Within DFT-r2SCAN, a Ga atom (bonded to 4 O; 2.70 Å from the defect) at an O vacancy (charge +2; the missing O was bonded to 1 In, 1 Ga and 1 Zn; nearest metals Zn at 2.3 Å, In at 2.6 Å, Ga at 2.7 Å, Zn at 3.2 Å and In at 3.4 Å) in glassy InGaZnO₄ (remark: such values missed their lab check; a learned potential made the glass) is found to have a quadrupole coupling C_Q of ⁷¹Ga of 15.2 MHz and a field-gradient asymmetry η of 0.50.